formula; space group; case; functional; remark; result; observed
InSnO3Br; #47; -; MACE-MPA-0 (machine-learned potential); without LO-TO splitting; highest zone-center phonon 603 cm-1; -
Hf2Au; #139; -; MACE-MPA-0 (machine-learned potential); -; lowest optical phonon at the zone centre (negative if imaginary) 78.43 cm⁻¹; -
BaZrAl4Ge4; P2/m; -1% biaxial strain in the (001) plane; DFT (PBE); -; "lattice constant a 6.951 Å; lattice constant b 4.224 Å; lattice constant c 7.487 Å; density 4.736 g/cm³; mean distance to the nearest neighbour 2.628 Å; shortest distance from Ba to its first shell of neighbours 3.127 Å"; -
Cs3FBr2; #187; -; DFT-LDA; -; "elastic constant C11 21.41 GPa; elastic constant C12 15.55 GPa; elastic constant C13 16.93 GPa; elastic constant C33 56.48 GPa; elastic constant C44 -45.97 GPa"; -
ordered In0.25Ga0.75Se; #156; -; HSE06+D3(BJ); -; computed band gap 1.38 eV; -
Sc7InN8; P2/m; -; DFT (PBE); -; "lattice constant a 5.564 Å; lattice constant b 3.216 Å; lattice constant c 10.64 Å; density 4.794 g/cm³; mean distance to the nearest neighbour 2.250 Å; β of the conventional cell 99.83 °"; -
anatase-type zirconium oxide; -; -1% uniaxial strain along [001]; DFT (PBEsol); -; static dielectric constant 15.7; unstrained ZrO2 (phase not stated): static permittivity 25
ordered Hf0.75Ti0.25O2; #25; -; DFT (PBE); -; volume 11.0 Å³/atom; -